First-principles data

Task: estimate the PBEsol result for ordered Mg0.5Hg0.5O (Pmmn) (remark: without LO-TO splitting).
Answer: highest-frequency Γ mode without LO–TO splitting 576 1/cm

Q: What does PET-OMat-S (machine-learned potential) give for NiHfSrAs2 (I-4m2) (cell parameters taken from SrTiNiAs2) (remark: without LO-TO splitting)?
A: The highest-frequency Γ mode without LO–TO splitting is 255 1/cm.